Computed values

crystal  symmetry  case  functional  remark  result
wurtzite AlN in which Zn replaces 18.8% of the cations and 6.25% of the N sites are left vacant for charge compensation  -  stress-free, one quasi-random Al39Zn9N45 cell, lowest unconstrained path found for polarization reversal in 48 formula units  HSE06 on r²SCAN+rVV10 geometries  not checked against measurements  ferroelectric switching energy barrier 71.1 meV per formula unit
electron-induced dipolar dissociation of gaseous RuCl(CO)<sub>3</sub> into Cl⁻ and Ru(CO)<sub>3</sub>⁺  -  -  r²SCAN-D4//ωB97X-D3(BJ)  not checked against measurements  thermochemical reaction threshold ΔE(0 K) 7.61 eV
amorphous InGaZnO4 (cooled at 270 K/ps)  -  O atom (bonded to 3 Ga; 3.39 Å from the defect) at interstitial H (charge -1; as H on metal; nearest metals Zn at 1.7 Å, In at 1.9 Å, Ga at 2.9 Å, In at 3.1 Å and Ga at 3.5 Å)  HSE06 on r²SCAN geometries  such values missed their lab check; a learned potential made the glass; usually not the lowest form at this charge; includes a lasting rearrangement of the glass  electric quadrupole coupling constant C_Q of the O-17 nucleus 5.68 MHz
gas-phase ion-pair formation e⁻ + Si(OH)(OMe)2 → Si(OMe)2⁺ + OH⁻ + e⁻  -  -  B2GP-PLYP-D3(BJ)//ωB97X-D3(BJ)  not checked against measurements  thermochemical reaction threshold ΔE(0 K) 10.06 eV
adlayer of dmbd on Al-terminated RuAl(100)  -  1.61 nm² cell, dmbd: 2,3-dimethylbutadiene  rev-vdW-DF2  a forced packing, past saturation; lies above a mixture of thinner and denser layers in rev-vdW-DF2  electron work function at a surface coverage of 3.1 nm⁻² 3.90 eV; mean net charge per adsorbate from Bader analysis, coverage 3.1 per nm² -1.39 e
In<sub>2</sub>O<sub>3</sub> in the amorphous state  -  O atom (neighbours In at 2.07 Å (which has 5 O), In at 2.17 Å (6 O), In at 2.24 Å (6 O); 2.66 Å from the defect) at an O vacancy (charge +2; the missing O was bonded to 4 In; nearest metals In at 2.1 Å, In at 2.2 Å, In at 2.3 Å, In at 2.7 Å and In at 3.5 Å), 1 eV broadening, energy scale calibrated to ZnO's measured peak  r²SCAN with half a core hole  such values missed their lab check; a learned potential made the glass; the structure isn't a minimum in HSE06; includes a lasting rearrangement of the glass  photon energy at which the O K-edge absorption cross section first reaches 0.25 Mb 530.44 eV; O K-edge absorption centroid position in the 528–548 eV window 538.11 eV; O K-edge XANES peak energy (peak 1 of 4) 533.2 eV; energy of the 2nd of 4 peaks in the O K-edge XANES 535.2 eV; energy of the 3rd of 4 absorption maxima at the oxygen K edge 538.3 eV; O K-edge XAS peak position (4th of 4 peaks) 540.8 eV
aqueous cleavage of the Si-O bond of SiF2-O in the ring SiF2O(SiH2O)4 (a cluster model of SiO2) by HF  -  3 further explicit waters, etchant at 1 mol/L, associative path  ωB97M-V/C-PCM//B3LYP-D4  this method missed its lab check; the change with temperature is unreliable  log10 of the per-bond transition state theory rate in s⁻¹ at 80 °C in 1 M etchant 4.3
AlCl₃ adsorbed on the hydroxylated anatase TiO₂ (001) surface (4.7 terminal OH nm⁻²)  -  intact molecule, surface coverage 0.78 nm^-2  r²SCAN+rVV10  the real surface's reconstruction is left out  net QTAIM charge of the adsorbate 0.05 e; change in vacuum level on adsorption 0.75 eV
CuAu-ordered GaAlAs<sub>2</sub>  -  zinc substitutional on aluminum (Zn<sub>Al</sub>), an ordered alloy  r²SCAN  -  Bader charge of the Zn atom in charge state -1 0.59 e
vacant Ga site near the interface of an amorphous Al<sub>2</sub>O<sub>3</sub> overlayer on amorphous InGaZnO<sub>4</sub>  -  0.4 Å into the amorphous InGaZnO4 from interface 1  HISS  one site in one model; a metastable level in HSE06; the glass itself may hold the carrier; includes a wider rearrangement of the stack; the same calculation in HSE06 missed its lab check  thermodynamic charge-state transition energy (+1/0) measured from the valence band top of amorphous InGaZnO<sub>4</sub> 2.86 eV; thermodynamic charge-state transition energy (-1/-2) measured from the valence band top of amorphous InGaZnO<sub>4</sub> 3.14 eV
the intermediate in the aqueous cleavage of the Si-H bond of Si(OSiH3)(SiH3)(OH)-H (a cluster model of silicon with oxygen) by HF2⁻  -  3 further explicit waters, etchant at 1 mol/L, associative path; at this point: adduct  B3LYP-D4/C-PCM  -  Si–H(leaving group) distance 1.490 Å; new Si–F bond length 1.788 Å; ∠(new bond, bond to LG) 89 degrees
Ge  -  interstitial hydrogen (H<sub>i</sub>), charge +1, no free-carrier scattering  r²SCAN + T-matrix and Boltzmann transport  this method missed its lab check on dopants that give free carriers; rough, as an atom is too loosely held to be harmonic  concentration of defects at which the phonon thermal conductivity at 300 K falls by 10% 6.5e+19 per cm³
added La atom in a-LaAlO<sub>3</sub>  -  charge +3, mean over cells  r²SCAN  a learned potential made the glass  Bader charge of La at the transition state of migration 2.09 e; net spin moment at the transition state of migration 0 μB; d<sub>NN</sub>(La) at the migration transition state 2.19 Å; host strain energy at the saddle point of the hop 8.23 eV
amorphous SiO2 with 4.1 OH per nm²  -  (cyclopentadienyl)tris(dimethylamido)hafnium adsorbed on a full inhibitor layer of methanesulfonic acid (bound by MeSO3H + OH* → CH3SO3* + H2O; 3.4 per nm²), 1.45 nm² cell  r²SCAN+rVV10  not checked against measurements; one patch of a glass that a learned potential made; the slab has a lower form  molecular adsorption energy, E(surface + molecule) − E(surface) − E(molecule) -0.74 eV
isolated neutral Fe–La atom pair  -  lowest electronic state found, the interaction energy over the bare nuclei's repulsion  scalar-relativistic r²SCAN  not checked against measurements; r2SCAN's free La atom has a configuration that isn't the lowest in CCSD(T)  V(r)/[Z₁Z₂e²/(4πε₀r)] at a separation of 1.6 Å 9.21e-05; V(r)/[Z₁Z₂e²/(4πε₀r)] at a separation of 1.8 Å -0.000183; V(r)/[Z₁Z₂e²/(4πε₀r)] at a separation of 2 Å -0.000283
diamond cubic Si  Fd-3m  Zn on Si's site, charge -1, spin 1/2, about Cs symmetry, nucleus: Si with 3 Si at 2.33 to 2.36 Å and 1 Zn at 2.36 Å, 3.87 Å from the atom with the most spin, mean of 2 alike  DD-PBE0 on HSE06 geometries  the isotropic part lacks core polarization  isotropic hyperfine constant a(²⁹Si) -10.9 MHz; ²⁹Si anisotropic HFCC A<sub>aniso</sub> (A∥ = A<sub>iso</sub> + 2A_aniso) -4.74 MHz
α-SnO  P4/nmm  lithium substitutional on tin (Li<sub>Sn</sub>)  r²SCAN+rVV10 with HSE06 band edges + a hydrogenic model with r²SCAN's band mass  an unsure finite-size correction; this method missed its lab check  ε(-/0) − E<sub>v</sub> 0.11 eV; E<sub>c</sub> − ε(-/0) 0.16 eV
a free-standing (110) film of 10 cation layers cut from zinc blende (F-43m) ZnO  -  indexed on a 4.5 × 4.5 × 4.5 Å cell, bare  one-shot HSE06 on r²SCAN+rVV10 orbitals and geometries  not checked against measurements; the k-mesh can miss a band edge  ionisation energy (mean of both faces) 7.19 eV; electron affinity χ (two-surface average) 4.57 eV; calculated band gap (counting any surface states) 2.62 eV
gas-phase dissociation BMe2(O2CH) → BMe2 + O2CH  -  -  CCSD(T)//ωB97X-D3(BJ)  not checked against measurements  bond dissociation energy at 0 K 5.82 eV
amorphous InGaZnO_x (In/Ga/Zn molar ratio 1/3/2)  -  Ga atom (bonded to 5 O; 3.95 Å from the defect) at interstitial H (charge -1; as H on metal; nearest metals In at 1.8 Å, Ga at 2.7 Å, Ga at 2.7 Å, Zn at 2.8 Å and Zn at 2.9 Å)  r²SCAN  such values missed their lab check; a learned potential made the glass; usually not the lowest form at this charge  quadrupole interaction constant C_Q of the ⁷¹Ga nucleus 22.6 MHz; EFG asymmetry parameter η 0.14
tetragonal Nb<sub>4</sub>N<sub>3</sub>  I4/mmm  Cu<sub>i</sub> migration  r²SCAN  -  q<sub>Bader</sub>(Cu) at the transition state -0.79 e; local magnetic moment on Cu in the transition state 0.0 μB; relaxation volume at the saddle point 14.9 Å3; minimum Cu-Nb distance at the transition state 2.17 Å; minimum Cu-N distance at the transition state 2.72 Å
Rh(s) growth from the gas-phase reactants RhH(CO)<sub>4</sub> + 2 O<sub>2</sub> with 4 CO<sub>2</sub> and 1/2 H<sub>2</sub> as gaseous by-products  -  -  CCSD(T) with measured sublimation enthalpies  -  ΔH<sub>rxn</sub>(298 K) -10.59 eV
interface model 2 of SiO<sub>2</sub> on Si(001)  -  Si dangling bond (backed by three Si, a centre of the Pb family) near the interface, 1.2 Å into the Si from interface 2, total charge 0, reaction: Si-H + H′2 → Si-H′ + HH′  r²SCAN+rVV10  one path at one site in one model; the same calculation in HSE06 missed its lab check  energy of the activated complex (ref. charge-neutral passivated site alone and free H<sub>2</sub>) 2.69 eV; final-state energy E<sub>FS</sub> measured from the neutral passivated site and gas-phase H<sub>2</sub> at infinite separation 0.19 eV
the gas-phase dissociative ionization e⁻ + AlMe2(SiMe3) → AlMe2 + SiMe3⁺ + 2 e⁻  -  -  ωB97M-V//ωB97X-D3(BJ)  not checked against measurements  thermochemical reaction threshold ΔE(0 K) 9.07 eV